DFT results

With rVV10, we obtain for In<sub>2</sub>S<sub>2</sub>Se (R-3m, #166) a shear modulus (Hill average) of 22.79 GPa, a Young's modulus (Hill average) of 57.87 GPa, an elastic constant C11 of 104.9 GPa, an elastic constant C12 of 39.05 GPa, an elastic constant C13 of 22.03 GPa and an elastic constant C33 of 43.82 GPa.